Computed values

Formula & Space group & System & Method & Remark & Result \\
\hline
Mg5Se2Te3 & I-4m2 & -0.8% uniaxial strain along [001] & TM & - & average volume per atom 30 Å^3/atom \\
WTaSi₂C₄ & #156 & - & DFT-r2SCAN & without LO-TO splitting & highest optical phonon frequency at Γ 832 cm^-1 \\
YAgGa2Al & F222 & - & DFT-r2SCAN & - & average volume per atom 19 Å^3/atom \\
TaNb3C3 & R3m & - & DFT-HSE06 & - & formation enthalpy -0.7 eV per atom \\
BaCu2HfSe4 & I222 & - & DFT-PBEsol & - & lowest Γ-point phonon frequency excluding acoustic modes (imaginary reported as negative) -33.70 cm^-1 \\
Rb₂PdH₆ & #225 & under an applied pressure of 3 GPa & PET-MAD-S 1.6+D3(BJ) (machine-learned potential) & - & average volume per atom 14 Å^3/atom \\
NiCuP₂ & #164 & - & DFT-r2SCAN & - & average volume per atom 13 Å^3/atom \\
MoIr & P4/mmm & - & optPBE-vdW & - & N(E) within ~0.4 eV of E_F 0.656 states/eV per atom \\
TlSbF₄ & #5 & (001) biaxial strain, ε = +2% & DFT-HSE06 & - & length of lattice vector a 8.024 angstrom; unit-cell parameter b 5.352 angstrom; c-axis length 6.546 angstrom; mass density 4.960 g/cm^3; mean nearest-neighbor separation 2.110 angstrom; smallest first-neighbour distance of fluorine 1.941 angstrom \\
CsKSn2O3 & C2 & - & PBEsol+D3 & - & m_e* 0.67 m₀ \\
Ge₂N₂O & #36 & [010] axis strained uniaxially by +2% & HISS & - & calculated E_g (direct) 5.462 eV \\
Hf₂Zr₄Ga₃N₃ & #1 & - & PET-OMAD-S (machine-learned potential) & - & transverse sound velocity v_t of the polycrystalline aggregate 3.066 km s⁻¹; elastic Debye temperature θ_D 406.2 K \\
Sr₂MgAl & #99 & - & DFT-HSE06 & - & average volume per atom 35 Å^3/atom \\
LiCuInAlTe₄ & #82 & - & DFT-r2SCAN & - & lowest Γ-point phonon frequency excluding acoustic modes (imaginary reported as negative) 52.38 cm^-1; ⟨ε_∞⟩ 7.778; directionally averaged long-wavelength refractive index 2.789 \\
ordered Cd₀.₂₅Zn₀.₇₅Te & #115 & - & DFT-HSE06 & - & lowest Γ-point phonon frequency excluding acoustic modes (imaginary reported as negative) 39.58 cm^-1 \\
CsSrCO3F & P-6m2 & -0.75% biaxial strain in the (11-20) plane & PBEsol+D3(BJ) & - & average volume per atom 17 Å^3/atom \\